First-principles data

## quartz (SiO2) (space group P3221), complex of substitutional C on the O site and substitutional C on the O site, charge 0, atom: C with 1 C at 1.39 Å and 2 Si at 1.86 to 1.89 Å, part of the defect
r2SCAN ΔSCF results
remark: such values missed their lab check
ΔEB(C 1s) relative to C_Si (q = 0): -7.95 eV
initial-state contribution to the C 1s core-level shift relative to substitutional C on the Si site in charge state 0: -6.64 eV
final-state contribution to the C 1s core-level shift relative to C on the Si site in charge state 0: -1.31 eV